Calculated properties

## MgCuInTe2S [Cm, monoclinic]
evGW0@r²SCAN results
computed VBM–CBM gap: 0.58 eV

## CsRbTe [P4/nmm]
PBEsol+D3(BJ)-ATM results
computed VBM–CBM gap: 1.97 eV

## In2SiGeO6 [P31m, trigonal]
PBE0-1/3 results
computed VBM–CBM gap: 4.68 eV

## La2TeS [P63/mmc, hexagonal]
r2SCAN meta-GGA results
computed VBM–CBM gap: 0.00 eV